Task: estimate the HSE06 result for Ba₂Cu (I4/mmm).
Answer: density of states within about 0.2 eV of the Fermi level 0.834 states/eV per atom and mean Fermi velocity 4.401 10⁵ m/s

Q: What does PET-MAD-S 1.6 (machine-learned potential) give for IrAg₂CuAl₄ (P3m1) (+0.8% axial strain in the [112̄0] direction) (remark: without LO-TO splitting)?
A: The top optical phonon is 367 cm-1.

Q: What does rSCAN give for NbRu₂In (Fm3̄m) (cell parameters taken from HfRu₂In)?
A: The density of states within about 0.2 eV of the Fermi level is 0.127 states/eV per atom.

Q: What does r2SCANh give for Al₆Ge₅ (R3̄c)?
A: The calculated band gap is 1.05 eV.